cluster of 2 Sn atoms on a single layer of 1T-PtSe2, no reaction with the surface by rev-vdW-DF2 (remark: the same calculation in r2SCAN+rVV10 missed its lab check) -> total energy difference, heaped or upright configuration minus flat-lying configuration 0.94 eV
Mg_2/α-cristobalite SiO2(101) with 4.9 single Si–OH groups per nm², no reaction with the surface by rev-vdW-DF2 (remark: the same calculation in r2SCAN+rVV10 missed its lab check; may include a change of the surface itself) -> total energy difference, heaped or upright configuration minus flat-lying configuration 0.09 eV
cluster of 6 Fe atoms on the clean rutile TiO2(110) surface, no reaction with the surface by r²SCAN+rVV10 (remark: this method missed its lab check; depends on the slab's thickness; the flat form isn't level) -> total energy difference, heaped or upright configuration minus flat-lying configuration -0.30 eV
Mn_4 on clean Si(100)-p(2×2) with buckled dimers, no reaction with the surface by rev-vdW-DF2 (remark: the same calculation in r2SCAN+rVV10 missed its lab check; an atom lies within the surface; the heaped form may be barely stable, or a saddle; its magnetic state differs between methods; the flat form isn't level) -> total energy difference, heaped or upright configuration minus flat-lying configuration 0.42 eV